First-principles data

Σ21 (111) twist grain boundary in fcc Cu / LAK + Landauer transport (remark: the same calculation in r2SCAN missed its lab check) / Sharvin-corrected specific resistance: 0.102 fΩ m² / R̄: 10.2 % / conductance per area from the Landauer formula: 1.001 ×10¹⁵ S/m²